Computed values

K<sub>2</sub>GeS<sub>6</sub>O<sub>21</sub> (P-3) was studied in DFT (r2SCAN), where its 3p orbital population per S atom (occupied states) equals 1.4, its mean energy of the filled sulfur 3p states measured from the valence band edge equals -6.40 eV, its 2p orbital population per O atom (occupied states) equals 4.8 and its mean energy of the filled oxygen 2p states measured from the valence band edge equals -2.91 eV.
Within DFT (r2SCAN), PuCoBC (P4/nmm) is found to have a 6d orbital population per Pu atom (occupied states) of 2.4, a 5f orbital population per Pu atom (occupied states) of 5.0, a centroid of the occupied Pu 5f PDOS (E<sub>F</sub> = 0) of -1.42 eV, a 3d orbital population per Co atom (occupied states) of 7.8, a centroid of the occupied Co 3d PDOS (E<sub>F</sub> = 0) of -1.76 eV and a 2p orbital population per B atom (occupied states) of 2.4.
Within r²SCAN+rVV10, SbN<sub>2</sub>Se<sub>2</sub> (C2/m) is found to have a 5s orbital population per Sb atom (occupied states) of 1.7, a centroid of the occupied Sb 5s PDOS (E<sub>F</sub> = 0) of -9.27 eV, a 5p orbital population per Sb atom (occupied states) of 2.1, a centroid of the occupied Sb 5p PDOS (E<sub>F</sub> = 0) of -4.14 eV, a 2p orbital population per N atom (occupied states) of 3.0 and a centroid of the occupied N 2p PDOS (E<sub>F</sub> = 0) of -6.71 eV.
GdAg<sub>2</sub>InO<sub>4</sub> (P-3m1) was studied in DFT (r2SCAN), where its 4d orbital population per Ag atom (occupied states) equals 9.7, its mean energy of the filled silver 4d states measured from the valence band edge equals -2.59 eV, its 5d orbital population per Gd atom (occupied states) equals 1.2, its mean energy of the filled gadolinium 5d states measured from the valence band edge equals -3.00 eV, its 4f orbital population per Gd atom (occupied states) equals 7.1 and its mean energy of the filled gadolinium 4f states measured from the valence band edge equals -2.36 eV.
Hf<sub>4</sub>InAlC<sub>2</sub> (P-3m1) was studied in DFT (r2SCAN), where its 3p orbital population per Al atom (occupied states) equals 2.2, its centroid of the occupied Al 3p PDOS (E<sub>F</sub> = 0) equals -2.20 eV, its 2p orbital population per C atom (occupied states) equals 3.3 and its centroid of the occupied C 2p PDOS (E<sub>F</sub> = 0) equals -3.56 eV.
Sr<sub>4</sub>Hf<sub>3</sub>SnO<sub>12</sub> (P-1) was studied in DFT (r2SCAN), where its 2p orbital population per O atom (occupied states) equals 5.1 and its mean energy of the filled oxygen 2p states measured from the valence band edge equals -1.60 eV.
Within DFT (r2SCAN), Ba<sub>2</sub>Ir<sub>4</sub>Sn<sub>5</sub> (Cmcm) is found to have a 5p orbital population per Ba atom (occupied states) of 6.0, a mean energy of the filled barium 5p states measured from the valence band edge of -14.11 eV, a 5d orbital population per Ir atom (occupied states) of 8.2, a mean energy of the filled iridium 5d states measured from the valence band edge of -2.85 eV, a 5s orbital population per Sn atom (occupied states) of 1.5 and a mean energy of the filled tin 5s states measured from the valence band edge of -7.87 eV.
Within DFT (r2SCAN), LaRhGa<sub>4</sub>Ge<sub>2</sub> (P4/mmm) is found to have a 5d orbital population per La atom (occupied states) of 2.1, a centroid of the occupied La 5d PDOS (E<sub>F</sub> = 0) of -2.96 eV, a 4f orbital population per La atom (occupied states) of 0.2, a centroid of the occupied La 4f PDOS (E<sub>F</sub> = 0) of -1.28 eV, a 4d orbital population per Rh atom (occupied states) of 8.4 and a centroid of the occupied Rh 4d PDOS (E<sub>F</sub> = 0) of -2.85 eV.
KAgBiCl5 (C2/c) was studied in r²SCAN+rVV10, where its 6p orbital population per Bi atom (occupied states) equals 1.8, its 3p orbital population per Cl atom (occupied states) equals 5.5 and its mean energy of the filled chlorine 3p states measured from the valence band edge equals -2.30 eV.
full-Heusler Ni<sub>2</sub>TiSn was studied in DFT (r2SCAN), where its 5p orbital population per Sn atom (occupied states) equals 3.3 and its centroid of the occupied Sn 5p PDOS (E<sub>F</sub> = 0) equals -4.20 eV.
Ti<sub>6</sub>CuZn (P4/mmm) was studied in DFT (r2SCAN), where its 3d orbital population per Ti atom (occupied states) equals 3.0, its centroid of the occupied Ti 3d PDOS (E<sub>F</sub> = 0) equals -1.13 eV, its 3d orbital population per Cu atom (occupied states) equals 9.6, its centroid of the occupied Cu 3d PDOS (E<sub>F</sub> = 0) equals -3.19 eV, its 3d orbital population per Zn atom (occupied states) equals 9.9 and its centroid of the occupied Zn 3d PDOS (E<sub>F</sub> = 0) equals -6.90 eV.
Within DFT (r2SCAN), Au<sub>14</sub>SnGe (Amm2) is found to have a 4s orbital population per Ge atom (occupied states) of 1.8, a centroid of the occupied Ge 4s PDOS (E<sub>F</sub> = 0) of -7.97 eV, a 4p orbital population per Ge atom (occupied states) of 2.8 and a centroid of the occupied Ge 4p PDOS (E<sub>F</sub> = 0) of -4.22 eV.
Within DFT (r2SCAN), FePd7Cu4 (P-3m1) is found to have a 3d orbital population per Fe atom (occupied states) of 6.3, a centroid of the occupied Fe 3d PDOS (E<sub>F</sub> = 0) of -4.14 eV, a 4d orbital population per Pd atom (occupied states) of 9.4, a centroid of the occupied Pd 4d PDOS (E<sub>F</sub> = 0) of -2.70 eV, a 3d orbital population per Cu atom (occupied states) of 9.8 and a centroid of the occupied Cu 3d PDOS (E<sub>F</sub> = 0) of -2.21 eV.
Within DFT (r2SCAN), MoAs<sub>2</sub>S (C2/m) is found to have a 3p orbital population per S atom (occupied states) of 4.3 and a centroid of the occupied S 3p PDOS (E<sub>F</sub> = 0) of -4.06 eV.
Within r²SCAN+rVV10, Rb3PbPu3Se8 (R-3m) is found to have a 4p orbital population per Rb atom (occupied states) of 6.0, a centroid of the occupied Rb 4p PDOS (E<sub>F</sub> = 0) of -11.20 eV, a 6s orbital population per Pb atom (occupied states) of 1.9, a centroid of the occupied Pb 6s PDOS (E<sub>F</sub> = 0) of -6.72 eV, a 6p orbital population per Pb atom (occupied states) of 1.6 and a 6d orbital population per Pu atom (occupied states) of 2.2.
LaFeHf<sub>2</sub>N<sub>4</sub> (Cmcm) was studied in DFT (r2SCAN), where its 5d orbital population per La atom (occupied states) equals 1.5, its centroid of the occupied La 5d PDOS (E<sub>F</sub> = 0) equals -3.97 eV, its 4f orbital population per La atom (occupied states) equals 0.3, its centroid of the occupied La 4f PDOS (E<sub>F</sub> = 0) equals -2.69 eV, its 3d orbital population per Fe atom (occupied states) equals 6.5 and its centroid of the occupied Fe 3d PDOS (E<sub>F</sub> = 0) equals -2.74 eV.